compound, space group, case, theory, result
Cs₂NaBi, P6₃/mmc, temperature: 300, "PET-OMAD, anharmonic (SCPH) (on a structure that the potential relaxed and DFT didn't)", "lowest static phonon frequency in the supercell at room temperature (SCPH, machine-learned potential) 15 cm^-1; lowest cell-doubling ω_static (SCPH, 300 K, MLIP) 15 cm^-1; degree of anharmonicity σ at room temperature from SCPH with a machine-learning potential 0.32; vibrational free energy at room temperature from SCPH with a machine-learned potential -99.7 meV per atom; SCPH stabilisation temperature with a machine-learned force field 0.0 K"
AgF, Fm-3m, temperature: 300, "PET-MAD, anharmonic (SCPH) (on a structure that the potential relaxed and DFT didn't)", "lowest static phonon frequency in the supercell at room temperature (SCPH, machine-learned potential) -22 cm^-1; lowest cell-doubling ω_static (SCPH, 300 K, MLIP) -22 cm^-1; static frequency of the lowest Γ-point optical phonon, if polar, at room temperature from SCPH with a machine-learned potential 167 cm^-1; degree of anharmonicity σ at room temperature from SCPH with a machine-learning potential 0.60; SCPH stabilisation temperature with a machine-learned force field 450 K"
Cs6OTe2, Fm-3m, temperature: 300, "PET-OMAD, anharmonic (SCPH) (on a structure that the potential relaxed and DFT didn't)", "lowest static phonon frequency in the supercell at room temperature (SCPH, machine-learned potential) 17 cm^-1; lowest cell-doubling ω_static (SCPH, 300 K, MLIP) 21 cm^-1; degree of anharmonicity σ at room temperature from SCPH with a machine-learning potential 0.34; vibrational free energy at room temperature from SCPH with a machine-learned potential -96.5 meV per atom; SCPH stabilisation temperature with a machine-learned force field 0.0 K"
NaPbSb, P6₃mc, temperature: 300, "PET-OMAD, anharmonic (SCPH) (on a structure that the potential relaxed and DFT didn't)", "lowest static phonon frequency in the supercell at room temperature (SCPH, machine-learned potential) -12 cm^-1; lowest cell-doubling ω_static (SCPH, 300 K, MLIP) 9 cm^-1; degree of anharmonicity σ at room temperature from SCPH with a machine-learning potential 0.42"
TlBiF₄, P4/mmm, temperature: 300, "PET-OMAD, anharmonic (SCPH) (on a structure that the potential relaxed and DFT didn't)", "lowest static phonon frequency in the supercell at room temperature (SCPH, machine-learned potential) -16 cm^-1; lowest cell-doubling ω_static (SCPH, 300 K, MLIP) -16 cm^-1; static frequency of the lowest Γ-point optical phonon, if polar, at room temperature from SCPH with a machine-learned potential 43 cm^-1; degree of anharmonicity σ at room temperature from SCPH with a machine-learning potential 0.45"
cubic K3Bi, Fm-3m, temperature: 300, "PET-OMAD, anharmonic (SCPH) (on a structure that the potential relaxed and DFT didn't)", "lowest static phonon frequency in the supercell at room temperature (SCPH, machine-learned potential) 14 cm^-1; lowest cell-doubling ω_static (SCPH, 300 K, MLIP) 14 cm^-1; static frequency of the lowest Γ-point optical phonon, if polar, at room temperature from SCPH with a machine-learned potential 53 cm^-1; degree of anharmonicity σ at room temperature from SCPH with a machine-learning potential 0.38; vibrational free energy at room temperature from SCPH with a machine-learned potential -90.1 meV per atom; SCPH stabilisation temperature with a machine-learned force field 110 K"
KF₃, I4/mcm, temperature: 300, "PET-OMAD, anharmonic (SCPH) (on a structure that the potential relaxed and DFT didn't)", "lowest static phonon frequency in the supercell at room temperature (SCPH, machine-learned potential) 21 cm^-1; lowest cell-doubling ω_static (SCPH, 300 K, MLIP) 28 cm^-1; degree of anharmonicity σ at room temperature from SCPH with a machine-learning potential 0.37; vibrational free energy at room temperature from SCPH with a machine-learned potential -16.8 meV per atom; SCPH stabilisation temperature with a machine-learned force field 0.0 K"
C14 Laves phase ScTc2, P63/mmc, temperature: 300, "PET-OMAD, anharmonic (SCPH), on a structure that the potential relaxed and DFT didn't", "lowest static phonon frequency in the supercell at room temperature (SCPH, machine-learned potential) 48 cm^-1; lowest cell-doubling ω_static (SCPH, 300 K, MLIP) 48 cm^-1; degree of anharmonicity σ at room temperature from SCPH with a machine-learning potential 0.12; vibrational free energy at room temperature from SCPH with a machine-learned potential -13.7 meV per atom; SCPH stabilisation temperature with a machine-learned force field 0.0 K"
AgAuO₂, P2₁/c, temperature: 300, "PET-MAD, anharmonic (SCPH), on a structure that the potential relaxed and DFT didn't", "lowest static phonon frequency in the supercell at room temperature (SCPH, machine-learned potential) 22 cm^-1; lowest cell-doubling ω_static (SCPH, 300 K, MLIP) 22 cm^-1; static frequency of the lowest Γ-point optical phonon, if polar, at room temperature from SCPH with a machine-learned potential 36 cm^-1; degree of anharmonicity σ at room temperature from SCPH with a machine-learning potential 0.22; vibrational free energy at room temperature from SCPH with a machine-learned potential 2.7 meV per atom; SCPH stabilisation temperature with a machine-learned force field 0.0 K"
chalcopyrite ZnSnAs₂, I-42d, temperature: 300, "PET-MAD, anharmonic (SCPH), on a structure that the potential relaxed and DFT didn't", "lowest static phonon frequency in the supercell at room temperature (SCPH, machine-learned potential) 37 cm^-1; lowest cell-doubling ω_static (SCPH, 300 K, MLIP) 50 cm^-1; static frequency of the lowest Γ-point optical phonon, if polar, at room temperature from SCPH with a machine-learned potential 70 cm^-1; degree of anharmonicity σ at room temperature from SCPH with a machine-learning potential 0.19; vibrational free energy at room temperature from SCPH with a machine-learned potential -29.4 meV per atom; SCPH stabilisation temperature with a machine-learned force field 0.0 K"